- Sn₂Se₃S, freestanding sheet: LDA (remark: doubtful: the cell and its end members may not have kept one structure) ΔE_mix vs. isostructural 2D SnS₂ and 2D SnSe₂ 4.429 meV per atom